Formula, Symmetry, System, Theory, Surface energy [J/m²]
cesium pentafluorotellurate(IV), Pnma, (211) face, r2SCAN+rVV10, 0.23